With PBEsol, we obtain for Co₅Mo (Cmmm, orthorhombic) (remark: doubtful) a density of 9.865 g/cm³ and a lattice constant b of 10.57 Å.

With HSE06, we obtain for Ga5AgSeS7 (R3m) a density of 4.585 g/cm³, a mean distance to the nearest neighbour of 2.383 Å, a lattice constant a of 7.292 Å, a lattice constant c of 17.93 Å and a mean distance from the Ga site to its first shell of neighbours of 2.472 Å.

With r2SCAN, we obtain for BiAu₃S₄ (C2/m, monoclinic) a density of 8.882 g/cm³, a mean distance to the nearest neighbour of 2.481 Å, a lattice constant a of 10.07 Å, a lattice constant b of 8.029 Å, a lattice constant c of 4.295 Å and a β of the conventional cell of 92.00 °.

With PBEsol, we obtain for NiMg3 (Pm-3m) a density of 3.167 g/cm³, a mean distance to the nearest neighbour of 2.900 Å, a lattice constant a of 4.102 Å and a mean distance from the Mg site to its 12 nearest neighbours of 2.900 Å.